Computed values

Q: What does rVV10 give for ordered Si$_{0.5}$Ge$_{0.5}$SSe in P$\bar{3}$m1?
A: The bulk modulus is 39 GPa.

Task: estimate the MACE-MPA-0 (machine-learned potential) result for C40 tantalum digermanide (+1.5% shear deformation between [0001] and [1$\bar{1}$00]).
Answer: energy relative to the unstrained cell 1.177 meV/atom and shear stress 1.549 GPa

Task: estimate the DFT (PBEsol) result for Mg2SeTe in P3m1.
Answer: volume 29.6 Å³/atom

Q: What does optPBE-vdW give for VAu$_{3}$ in I4/mmm (remark: not the ground state)?
A: The net moment is 0.63 μB/atom.

Q: What does r2SCAN+rVV10 give for L10 MnRh in P4/mmm?
A: The net moment is 2.08 μB/atom.

Q: What does rev-vdW-DF2 give for Cd$_{2}$Sc$_{3}$InO$_{8}$ in R$\bar{3}$m ((0001)-plane biaxial strain: -3.6%)?
A: The calculated band gap is 2.46 eV.

Q: What does r2SCAN meta-GGA give for LaMnAsO$_{6}$ in P312?
A: The energy of formation is -2.38 eV/atom.

Q: What does AM05 give for HfNiSi$_{4}$ in C2/m?
A: The density of states within about 0.4 eV of the Fermi level is 0.352 states/eV per atom.

Q: What does PET-OMat-S (machine-learned potential) give for ordered YFe$_{2}$Si$_{1.5}$Ge$_{0.5}$ in Amm2 ((001)-plane biaxial strain: +2.4%)?
A: The energy relative to the unstrained cell is 11.46 meV/atom and the mean in-plane stress, positive in tension is 5.023 GPa.

Task: estimate the r2SCAN+SOC result for Au$_{2}$SbCuIn$_{2}$ in P$\bar{4}$m2.
Answer: volume 22.3 Å³/atom

Q: What does Stillinger-Weber (force field) give for Hg$_{2}$Zn$_{4}$S$_{3}$Se$_{3}$ in P3m1 (+2% axial strain along [0001] at fixed cross-section)?
A: The lowest optical phonon at the zone centre (negative if imaginary) is 28.01 cm⁻¹.

Task: estimate the PET-OMAD-S (machine-learned potential) result for MoRh6Al in P4/mmm (remark: without LO-TO splitting).
Answer: top optical phonon 272 cm-1

Q: What does DFT-LDA give for ScPdCdZn in F-43m (on the lattice of ScPdAuZn)?
A: The density of states within about 0.2 eV of the Fermi level is 0.565 states/eV per atom and the mean Fermi velocity is 5.498 10⁵ m/s.

Task: estimate the DFT (PBEsol) result for SrBi$_{2}$HfO$_{6}$ in R3.
Answer: volume 15.4 Å³/atom

Q: What does AM05 give for SrAg$_{2}$PbS$_{4}$ in I$\bar{4}$2m (+1.5% axial strain along [100] at fixed cross-section)?
A: The density of states within about 0.2 eV of the Fermi level is 0.586 states/eV per atom.

Q: What does SevenNet-0+D3(BJ) (machine-learned potential) give for ordered In$_{0.5}$Ga$_{0.5}$Se$_{0.75}$Te$_{0.25}$ in Cm ((100)-plane biaxial strain: -1%)?
A: The volume is 28.1 Å³/atom.

Task: estimate the r2SCAN meta-GGA result for ordered Mg$_{0.8}$Zn$_{0.2}$O in R$\bar{3}$m ((0001)-plane biaxial strain: +1.6%).
Answer: mean lattice thermal conductivity at 300 K 11.59 W/(m K), lattice thermal conductivity across the c axis at 300 K 13.73 W/(m K), lattice thermal conductivity along the c axis at 300 K 7.320 W/(m K) and mean lattice thermal conductivity at 300 K with a single isotope of each element 12.05 W/(m K)

Q: What does HSE06 hybrid DFT give for Li$_{5}$H$_{4}$F in C2/m?
A: The calculated band gap is 5.17 eV.

Task: estimate the DFT (PBEsol) result for InAlNSb in P3m1 (remark: without LO-TO splitting).
Answer: top optical phonon 653 cm-1

Task: estimate the DFT (PBEsol) result for TiSiO$_{4}$ (titanium orthosilicate) in P2/c.
Answer: long-wavelength refractive index (mean over directions) 2.407

Q: What does DFT (PBEsol) give for ZnTe in F-43m (+2.25% biaxial strain in the (111) plane)?
A: The energy relative to the unstrained cell is 8.437 meV/atom and the mean in-plane stress, positive in tension is 2.168 GPa.

Q: What does r2SCAN meta-GGA give for ordered In$_{0.2}$Sc$_{0.2}$Al$_{0.6}$N in R3m (+1.2% uniaxial deformation along [0001])?
A: The energy relative to the unstrained cell is 1.857 meV/atom and the uniaxial stress, positive in tension is 4.072 GPa.

Q: What does DFT (PBEsol) give for K2NaSbS2Se2 in Fmm2?
A: The volume is 27.6 Å³/atom.

Q: What does r2SCAN meta-GGA give for In$_{2}$AlP$_{2}$As in I$\bar{4}$m2 ((001)-plane biaxial strain: -1.6%)?
A: The lowest optical phonon at the zone centre (negative if imaginary) is 57.07 cm⁻¹, the mean lattice thermal conductivity at 300 K is 22.33 W/(m K), the lattice thermal conductivity across the c axis at 300 K is 25.52 W/(m K) and the mean lattice thermal conductivity at 300 K with a single isotope of each element is 22.36 W/(m K).